DFT results

Formula, Space group, System, Method, Remark, Result
Co2Cu2Al, "R-3m, No. 166", "(10-11) facet, 4.4 Å film", r²SCAN, -, density of states within about 0.2 eV of the Fermi level 0.530 states/eV per atom; spin polarisation near the Fermi level -37.61 %; largest spin moment on one atom 1.908 μB
YbGa2Al2, I4/mmm, "(100) surface, 4.1 Å film", r²SCAN, doubtful, density of states within about 0.2 eV of the Fermi level 1.450 states/eV per atom
Mo3Al8, "C2/m, No. 12", "(100) facet, 13.5 Å film", HSE, -, density of states within about 0.2 eV of the Fermi level 0.252 states/eV per atom
Co4Pt3Ni, Immm, "(010) surface, 9.3 Å film", HSE, "doubtful: the cells may be in different spin or electronic states, so their differences needn't come from the stated change", density of states within about 0.2 eV of the Fermi level 0.262 states/eV per atom; spin polarisation near the Fermi level -2.54 %; largest spin moment on one atom 2.388 μB
Cr4Fe, "C2/m, No. 12", "(100) facet, 11.5 Å film", LDA, -, density of states within about 0.2 eV of the Fermi level 1.300 states/eV per atom; spin polarisation near the Fermi level 17.14 %; largest spin moment on one atom 1.461 μB
YPtP, P-6m2, "(11-20) surface, 10.2 Å film", v2-sregTM, -, density of states within about 0.2 eV of the Fermi level 0.330 states/eV per atom
SrScIn, "P4/nmm, No. 129", "(100) facet, 9.8 Å film", GGA-PBEsol, -, density of states within about 0.2 eV of the Fermi level 0.881 states/eV per atom
YCuP, -, "(11-20) film, about 8 Å thick (on the ordered crystal's own axes), with Co for the outermost Cu", GGA-PBEsol, -, density of states within about 0.2 eV of the Fermi level 0.569 states/eV per atom; spin polarisation near the Fermi level -18.07 %; largest spin moment on one atom 0.198 μB